Computed values

[PBEsol on HSE06 geometries] hexagonal gallium mononitride, N-site As paired with N-site As, charge +1, spin 1/2, about Cs symmetry, nucleus: Ga with 3 N at 1.92 to 1.93 Å and 1 As at 2.28 Å, 2.28 Å from the atom with the most spin, mean of 2 alike: ⁶⁹Ga quadrupolar coupling constant CQ = 12.3 MHz, net spin within the atom's Voronoi cell = 0.003 electrons